First-principles data

Formula, Symmetry, System, Functional, Remark, Result, measured
orthorhombic CrMn6Ta5, Immm, -, MACE-MPA-0 (machine-learned potential), -, incompressibility 247 GPa, -
tetragonal CrPt4, I4/m, -, MACE-MPA-0 (machine-learned potential), not the ground state; without LO-TO splitting, top zone-centre optical mode 167 1/cm, -
rhombohedral SSeZn2, R3m, P = 1.5 GPa, PBEsol, -, volume per atom 20.3 Å^3/atom, -
Ti3B2O, C2/m, -, r2SCAN+D3(BJ)-ATM, -, formation energy from the elements -1.37 eV per atom, -
rhombohedral CuMnS2, R-3m, -, PET-OMat-S (machine-learned potential), without LO-TO splitting, top zone-centre optical mode 433 1/cm, -
monoclinic Ca4MgS6Sr, C2/m, -, PBEsol+D3, -, calculated smallest direct gap 3.027 eV, -
Na4Ga4As3P, P1, -, PBEsol, -, calculated smallest direct gap 0.445 eV, -
trigonal Ga2SSe, P-3m1, -, LDA, -, formation energy from the elements -0.63 eV per atom, -
Hf6PtAl2, P-62m, -, r2SCAN, -, volume per atom 20.0 Å^3/atom, -
orthorhombic CuNb3, Cmmm, with the lattice vectors of V3Cu, r2SCAN, -, N(E) within ~0.2 eV of EF 0.463 states/eV per atom; average electron speed at the Fermi level 6.268 10⁵ m/s; polycrystalline shear modulus in the Voigt-Reuss-Hill approximation 130.5 GPa; Hill Young's modulus EH 355.2 GPa; Poisson's ratio from the Hill-averaged bulk and shear moduli 0.361; aggregate compressional wave velocity VP 7.340 km/s, -
NbO-type MoN, -, -, RPA@r2SCAN, -, formation energy from the elements -0.29 eV per atom, "MoN (phase not stated): formation enthalpy = -70 kJ/mol, or -0.363 eV/atom"
tetragonal GeMgP2, I-42d, biaxially strained by +3% in the (001) plane, r2SCAN, -, photon energy at which the absorption coefficient reaches 10 μm⁻¹ 2.462 eV; R at 589 nm 31.59 %; refractive index n (λ = 589 nm) 3.566; imaginary part of the refractive index at 589 nm 0.019; refractive index n (λ = 193 nm) 1.698; imaginary part of the refractive index at 193 nm 2.475, -
monoclinic Ag2CuIn2, C2/m, biaxially strained by +1.5% in the (010) plane, PBEsol, -, N(E) within ~0.2 eV of EF 0.297 states/eV per atom; strain-induced change in total energy 3.211 meV atom⁻¹; mean biaxial stress (tension positive) 1.823 GPa, -
tetragonal Au6NbTaZn4, P4/mmm, P = 10 GPa, PBEsol, -, N(E) within ~0.4 eV of EF 0.399 states/eV per atom, -
orthorhombic Co2S, Cmcm, P = 8 GPa, r2SCAN+D3(BJ), -, first-shell S bond distance (max.) 2.139 angstrom; (V − V0)/V0 -8.693 %, -
orthorhombic Cr4MoTaTi2, Pmmm, -, PBEsol, -, volume per atom 13.5 Å^3/atom, -